DFT results

According to r²SCAN+rVV10, Rh2PdPtIn2Sb2 in P2/m has a volumetric mass density of 10.48 g/cc, an E_coh per atom of 4.66 eV per atom and an electronic DOS g(EF) of 0.355 per eV per atom. According to DFT (r2SCAN), MgFe10V6O24 in C2/m has a volumetric mass density of 4.86 g/cc, a decomposition energy (negative if stable) of 23 meV/atom, an E_coh per atom of 5.61 eV per atom and an electronic DOS g(EF) of 0.28 per eV per atom. At the DFT (r2SCAN) level, MnCo3Ni4Ge4 in P-3m1 shows a volumetric mass density of 8.81 g/cc, a decomposition energy (negative if stable) of 67 meV/atom, an E_coh per atom of 4.48 eV per atom and an electronic DOS g(EF) of 0.42 per eV per atom. At the DFT (r2SCAN) level, MgNpRuO6 in P-1 shows a volumetric mass density of 7.24 g/cc, a decomposition energy (negative if stable) of 13 meV/atom, an E_coh per atom of 5.68 eV per atom and an electronic DOS g(EF) of 0.11 per eV per atom. According to r²SCAN+rVV10, tetragonal As4 Cu3 Y2 in P4/nmm, no. 129 has a volumetric mass density of 6.88 g/cc, a decomposition energy (negative if stable) of 58 meV/atom, an E_coh per atom of 4.49 eV per atom and an electronic DOS g(EF) of 0.26 per eV per atom. According to DFT (r2SCAN), monoclinic O5 W1 Zr1 in P2₁/c, no. 14 has a volumetric mass density of 6.55 g/cc, a decomposition energy (negative if stable) of 16 meV/atom and an E_coh per atom of 6.89 eV per atom. At the r²SCAN+rVV10 level, monoclinic As2 In1 Ru1 in P2₁/c, no. 14 shows a volumetric mass density of 7.97 g/cc, a decomposition energy (negative if stable) of 78 meV/atom, an E_coh per atom of 4.19 eV per atom and an electronic DOS g(EF) of 0.14 per eV per atom. According to DFT (r2SCAN), tetragonal Ga1 Ir1 Mn4 Pt2 in I-4m2, no. 119 has a volumetric mass density of 12.53 g/cc, a decomposition energy (negative if stable) of 99 meV/atom, an E_coh per atom of 4.77 eV per atom and an electronic DOS g(EF) of 0.37 per eV per atom. At the r²SCAN+rVV10 level, cubic C1 Pt1 in F-43m, no. 216 shows a volumetric mass density of 13.39 g/cc, a decomposition energy (negative if stable) of 907 meV/atom, an E_coh per atom of 6.01 eV per atom and an electronic DOS g(EF) of 0.40 per eV per atom. At the DFT (r2SCAN) level, orthorhombic Ca7 H23 Ni20 in Cmmm, no. 65 shows a volumetric mass density of 5.42 g/cc, a decomposition energy (negative if stable) of 27 meV/atom, an E_coh per atom of 3.57 eV per atom and an electronic DOS g(EF) of 0.38 per eV per atom. According to r²SCAN+rVV10, chalcopyrite ZnSiAs2 in I-42d has a volumetric mass density of 4.75 g/cc and an E_coh per atom of 3.42 eV per atom. Experiment gives it a density of 4.7 g/cm³ (chalcopyrite). According to DFT (r2SCAN), A-site-ordered perovskite BiCu₃Fe₄O₁₂ has a volumetric mass density of 6.89 g/cc, a decomposition energy (negative if stable) of 18 meV/atom, an E_coh per atom of 4.57 eV per atom and an electronic DOS g(EF) of 0.16 per eV per atom. At the DFT (r2SCAN) level, CsK4GeO4(NH2) in C2 shows a volumetric mass density of 3.30 g/cc and an E_coh per atom of 3.55 eV per atom. According to DFT (r2SCAN), monoclinic Fe2 Mn5 S8 in P2, no. 3 has a volumetric mass density of 3.34 g/cc, a decomposition energy (negative if stable) of 29 meV/atom and an E_coh per atom of 4.18 eV per atom. According to r²SCAN+rVV10, monoclinic Ge1 Pd1 S6 Sb2 in C2, no. 5 has a volumetric mass density of 3.71 g/cc, a decomposition energy (negative if stable) of 112 meV/atom and an E_coh per atom of 3.52 eV per atom. According to DFT (r2SCAN), orthorhombic B3 Ta4 in Cmcm, no. 63 has a volumetric mass density of 14.61 g/cc, a decomposition energy (negative if stable) of 8 meV/atom, an E_coh per atom of 7.97 eV per atom and an electronic DOS g(EF) of 0.24 per eV per atom.